Simulation summary

optB88-vdW//rev-vdW-DF2 predicts that CHCHCCHCHCHC* → CCHCHCHC* + C₂H₂* on Rh(100) (remark: the same calculation in rev-vdW-DF2 missed its lab check) has an activation energy from the adsorbed reactant of 1.17 eV.

RPBE//rev-vdW-DF2 gives the reaction CH3CH2OH* → CH2CH2OH* + H* on Ru(0001) precovered with 2.0 CH2CHCHCH2 per nm² (1.02 nm² cell) (remark: the reactant is unbound in this method, so this means little) an activation energy from the adsorbed reactant of 1.09 eV.

RPBE//rev-vdW-DF2 predicts that the breakup of surface-bound HCOOH into adsorbed HCO and OH fragments on the (110) face of molybdenum already carrying 1.7 (CH₃)₃CN per square nanometer (1.75 nm² surface supercell) has an activation energy from the adsorbed reactant of 0.30 eV and a reverse reaction barrier with respect to separately adsorbed products of 1.76 eV.